DFT results

Q: What does r2SCAN+U+rVV10 give for orthorhombic vanadium(III) phosphate [Cmcm]?
A: The net magnetic moment is 0.00 μB/atom.

Task: estimate the AFQMC on cohesion (against r2SCAN) result for ScRbO2 [P6_3/mmc].
Answer: correction by AFQMC to the cohesive energy -0.04 eV per atom